DFT results

rev-vdW-DF2 run on Al substitutional at the Se site of freestanding single-layer 2H-MoSe₂ (remark: a lower bound, as the guest's own compounds aren't counted; not checked against measurements) finished: formation energy of the neutral defect under Mo-rich conditions, with μ_Al referenced to fcc Al = 2.36 eV, formation energy of the neutral defect under Se-rich conditions, with μ_Al referenced to fcc Al = 3.29 eV
rev-vdW-DF2 run on adatom of S on free-standing monolayer MoS2 (2H) under 2% biaxial compression (remark: not checked against measurements) finished: neutral-defect formation energy with μ_S from α-S = 1.05 eV, ΔE_f, neutral charge state, Mo-rich conditions = 2.37 eV, ΔE_f, neutral charge state, S-rich conditions = 1.05 eV
r2SCAN+rVV10 run on interstitial vanadium inside the layer in free-standing monolayer 2H-WS2 (remark: the same atoms are lower as another defect; not checked against measurements) finished: uncharged-defect formation energy (μ_V from bulk bcc V) = 4.53 eV
r2SCAN+rVV10 run on Zn substitutional at the W site of freestanding single-layer 2H-WSe₂ (remark: a lower bound, as the guest's own compounds aren't counted; not checked against measurements) finished: formation energy of the neutral defect (W-rich, Zn from hcp Zn) = 4.04 eV, formation energy of the neutral defect (Se-rich, Zn from hcp Zn) = 2.41 eV